First-principles data

With GGA-PBEsol, we obtain for hexagonal KGaSi [P6₃/mmc] (remark: doubtful: the gap is so narrow that the bands may be inverted) a harmonic average of the effective mass of holes over crystal directions of 0.146 m_0.
Calculations on trigonal HfZrSe₃Te [P3m1] (ε_biax = -1% in the (0001) plane) with HSE06 yield a calculated electronic band gap of 0.00 eV.
With PBEsol+DMFT, we obtain for orthorhombic KVBr₅Cl [Imm2] a maximum long-time d-shell magnetic moment in the paramagnetic phase of 0.102 μ_B and a maximum equal-time d-shell moment of 1.635 μ_B.
With r²SCAN, we obtain for In4GaAs5 [Imm2] (-1% uniaxial strain along [100]) a lowest q = 0 optical phonon frequency ν_opt (minus sign if imaginary) of 47.06 cm^-1.
With SevenNet-l3i5 (machine-learned potential), we obtain for orthorhombic Ir₂AuZn₄ [Cmmm] a G_VRH of 40.33 GPa, a Hill Young's modulus EH of 111.3 GPa, a ν_VRH of 0.380, a longitudinal wave speed cL in a polycrystal of 4.091 km/s, a polycrystalline shear wave velocity of 1.798 km/s and a Debye temperature ΘD from the average sound velocity of 239.7 K.
Calculations on orthorhombic MnO [Cmc2₁] with r2SCANh (remark: doubtful: it relaxed to a cell whose proportions differ from the given one's by over 8%) yield a maximum spin magnetic moment on a single atom of 4.179 μ_B. In the lab, MnO (Fm-3m) shows an ordered moment of 4.58 μB (for Mn).
Calculations on Ga2Te5 [I4/m] with GGA-PBEsol yield an average volume per atom of 30.2 Å3/atom.
Calculations on monoclinic Ca₂VAsO₇ [Cm] ([100] axis strained uniaxially by -0.5%) with GGA-PBEsol yield a strain energy per atom of 0.111 meV/atom and a uniaxial stress (tension positive) of -0.487 GPa.